formula & system & functional & remark & C 1s BE (vs. E$_{F}$, one-point calibration to experiment) [eV] \\
\hline
bare Pnma-NiSi(010) (shortest cell edge along b) & C atom (bonded to H, O and 2 C) of intact adsorbed AlMe2(OiPr), areal coverage of 0.44 per square nanometer & RPBE ΔSCF on r2SCAN+rVV10 geometries & its lab check passed, but had no case like this; the thin slab distorts; the surface is metastable, as it has a lower form; at best metastable, as a reacted form is lower & 286.64 \\